Computed values

r²SCAN gives a Ga atom (bonded to 4 O; 3.23 Å from the defect) at an O vacancy holding one H (charge -1; as H on metal; the missing O was bonded to 2 In and 2 Zn; nearest metals Zn at 1.7 Å, Zn at 1.9 Å, In at 2.7 Å, In at 2.7 Å and Ga at 3.2 Å) in amorphous InGaZnO4 cooled from the melt at 270 K/ps (remark: such values missed their lab check; a learned potential made the glass; metals trap two of the electrons, and in HSE06 such forms are almost never as stable as charge +1; includes a lasting rearrangement of the glass) a ⁷¹Ga QCC (C_Q) of 26.2 MHz and a quadrupolar asymmetry parameter ηQ of 0.34.

r2SCAN+rVV10 gives the etch step (*N)2(*NH)SiF + HF(g) + HF(g) → (*N)2SiF2···*NH2 + HF(g) (HF adding across the Si-N back bond (to *NH), with a second HF as the proton's relay) on β-Si3N4(0001) surface with 6.0 OH groups and 6.0 NH groups per nm² (1.50 nm² cell) (remark: not checked against measurements; the surface is metastable, as it has a lower form) a co-adsorption energy of the two reactant molecules (negative if bound) of -1.12 eV, an energy of reaction for infinitely separated reactants and products of 0.19 eV, an energy of the adsorbed products relative to the separated reactants of -0.51 eV and an E_des of the gaseous product of 0.71 eV.

rev-vdW-DF2 predicts that the reaction Rh(acac)2* + O* → Rh(acac)* + CH3C(O)2CHC(CH3)O* on Rh(111) (acac: acetylacetonate) (remark: this method missed its lab check; close to its periodic image, so may depend on the cell's size; DFT didn't follow the whole path) has a ΔE‡ from the separately adsorbed reactants of 2.25 eV.

r2SCAN+rVV10 gives interstitial B at the coincidence interface of C54 TiSi2(001) with two sheets of graphene (most stable site, one solute atom per 0.59 nm², matched at 1:4 surface cells, rotated by 0.1°, graphene strained by -2.8% and -3.4%, with a the shortest axis and c the longest) (remark: an idealized interface, with no sites tried inside the graphene) a closest B-Si separation at the solute atom of 1.97 angstrom, a closest B-Ti separation at the solute atom of 2.31 angstrom, a Bader charge on the B solute atom of -2.38 e and a Voronoi atomic volume of segregated B of 9.3 Å^3.

PBE0-D3(BJ)//ωB97X-D3(BJ) predicts that the gas-phase dissociative ionization e⁻ + Si2H5(NiPr2) → SiH3SiH2NCH(CH3)2 + iPr⁺ + 2 e⁻ (parent molecule: (diisopropylamino)disilane) (remark: not checked against measurements) has a 0 K thermochemical limit for the reaction of 10.62 eV.

r2SCAN+rVV10 gives a surface Si atom (bonded to 4 O, and to N of the adsorbate; 1.5 Å below the adsorbate-free surface's top heavy atom) beside intact adsorbed 1,2,4-triazole on dried amorphous SiO2, with strained, exposed Si and 1.4 free OH per nm² (coverage 0.69 per nm²) (remark: one small patch, and a learned potential made the glass; the surface is metastable, as it has a lower form) a min. Si-O bond distance of 1.69 angstrom, a longest Si–O bond length of 1.74 angstrom and a substrate–adsorbate bond distance d(Si–N) of 1.88 angstrom.

ωB97M-V/SMD//B3LYP-D4 predicts that the aqueous reaction of HF with SiF3-OB(OH)2 (a model cluster for borosilicate glass) that breaks the Si–O bond (3 further explicit waters, etchant at 1 mol/L, associative path) (remark: this method missed its lab check; in ωB97M-V/SMD it lies below a neighboring minimum, so is no barrier from that side) has a Gibbs free energy of TS3 (H transfer) relative to the separated reactants at 25 °C of -1.2 kJ/mol.

r2SCAN on r2SCAN+rVV10 geometries gives a surface N atom (bonded to 5 Ti, and to Si of the adsorbate; level with the adsorbate-free surface's top heavy atom) beside intact adsorbed SiH4 on bare TiN(100) surface (coverage 0.86 per nm²) a Bader charge on N in the ground state of -2.03 e and a Bader charge on core-ionised N, counting the hole's positive charge of -1.64 e.